{"formula": "amorphous indium gallium oxide with an atomic In:Ga ratio of 1:2", "case": "O atom (bonded to 1 In and 2 Ga at 1.83 to 2.06 Å), non-defective cell, melt-quench realization 8", "xc": "r2SCAN with semicore states", "remark": "such values missed their lab check; a learned potential made the glass", "¹⁷O quadrupole coupling constant (C_Q) [MHz]": 5.30}
{"formula": "amorphous indium gallium oxide with an atomic In:Ga ratio of 2:1", "case": "O atom (bonded to 3 In and 1 Ga; 3.64 Å from the defect) at interstitial H (charge -1; as a hydroxyl; nearest metals In at 2.5 Å, In at 2.7 Å, In at 2.7 Å, In at 2.7 Å and In at 2.8 Å)", "xc": "r2SCAN", "remark": "such values missed their lab check; a learned potential made the glass; metals trap two of the electrons, and in HSE06 such forms are almost never as stable as charge +1; includes a lasting rearrangement of the glass; the sign means little, as η is near 1", "¹⁷O quadrupole coupling constant (C_Q) [MHz]": -2.85, "EFG asymmetry parameter η": 0.93}